First-principles data

DFT-r2SCAN gives SrAgAuZn2 (Imm2) an elastic stiffness constant C44 of 21.9 GPa, an elastic stiffness constant C55 of 16.6 GPa and an elastic stiffness constant C66 of 16.7 GPa.
DFT-r2SCAN predicts that Au2GeTe (R-3m) has an elastic stiffness constant C11 of 128 GPa, an elastic stiffness constant C12 of 76.4 GPa, an elastic stiffness constant C13 of 76.9 GPa, an elastic stiffness constant C33 of 108 GPa, an elastic stiffness constant C44 of 31.6 GPa and an elastic stiffness constant C14 of 22.5 GPa.